Compound & Functional & Remark & PKa at 25 °C \\
\hline
the aqueous equilibrium [NbO(OH)4(H2O)]⁻ ⇌ [NbO2(OH)3]²⁻ + H2O + H⁺ & PBE0-D3(BJ)/SMD//B3LYP-D4 with 12 explicit outer waters & the same calculation in ωB97M-V/SMD missed its lab check; the method's mean absolute error on like measurements is 2.2 log units & 8.2 \\